[SbOF(OH)4]²⁻ dianion in the aqueous phase, octahedral, S = 0
functional: B3LYP-D4/C-PCM with no outer waters
bond length from Sb to F: 2.052 Å
bond length from Sb to oxo: 1.908 Å
shortest bond length from Sb to hydroxide: 2.026 Å
longest bond length from Sb to hydroxide: 2.051 Å